DFT results

We ran GGA-PBE on a CoCu(10-10) slab [No. 164] (8.7 Å thick layer) and found that its E_surf is 1.83 J/m².
When the (0001) surface of dhcp Al [P63/mmc] (4.6 Å film) is calculated with GGA-PBE (remark: doubtful: it includes the strain energy of another functional's geometry), the E_surf is 0.77 J/m². In the lab, Al (Fm-3m) shows a mean surface energy of 1.14 J/m² (at 23-32% of melting temperature, possibly oxidized surface, void annealing).
We ran GGA-PBE on a MnFe₂(0001) slab [No. 164] (4.9 Å thick layer) and found that its E_surf is 2.51 J/m².
When an orthorhombic YCrO₃(001) slab (5.2 Å thick layer) is calculated with PET-OMat-S (machine-learned potential) (remark: not the ground state), the E_surf is 1.50 J/m².
When the (110) surface of MnFeNi2 [Pmmm] (8.1 Å film) is calculated with GGA-PBEsol (remark: not the ground state), the E_surf is 2.47 J/m².
When a monoclinic CoGe(100) slab [No. 12] (11.4 Å thick layer) is calculated with MACE-MPA-0 (machine-learned potential), the E_surf is 1.71 J/m².
We ran r2SCAN meta-GGA on the (11-20) surface of MoGeC2 [P3m1] (4.8 Å film) (remark: doubtful: it includes the strain energy of another functional's geometry) and found that its E_surf is 1.81 J/m².
We ran GGA-PBE on a TiFeSb₄(100) slab [No. 97] (6.6 Å thick layer) and found that its E_surf is 0.60 J/m².
We ran PET-OMAD-S+D3(BJ) (machine-learned potential) on the (11-20) surface of Al5P4As [R3m] (7.8 Å film) and found that its E_surf is 1.23 J/m².
We ran GGA-PBEsol on the (010) surface of NbW2Mo2 [Fmmm] (4.5 Å film) and found that its E_surf is 3.07 J/m².
We ran GGA-PBEsol on the (100) surface of HfNb3Ti2C6 [C2/m] (13.3 Å film) and found that its E_surf is 1.88 J/m².
When the (001) surface of SrSi2 [P4332] (6.5 Å film) is calculated with revPBE (remark: doubtful: it includes the strain energy of another functional's geometry), the E_surf is 0.78 J/m².
We ran MS2 on a ScAlN₂(10-10) slab [No. 166] (5.3 Å thick layer) (remark: doubtful: it includes the strain energy of another functional's geometry) and found that its E_surf is 2.76 J/m².
We ran MACE-MPA-0 (machine-learned potential) on a WFeCo₂P₂(100) slab [No. 31] (3.6 Å thick layer) and found that its E_surf is 2.17 J/m².
We ran MACE-MPA-0+D3(BJ) (machine-learned potential) on a Cs₃BrI₂(100) slab [No. 65] (9.4 Å thick layer) and found that its E_surf is 0.24 J/m².
We ran PET-OMAD-S (machine-learned potential) on the (001) surface of B11 ZrAg [P4/nmm] (13.1 Å film) and found that its E_surf is 2.31 J/m².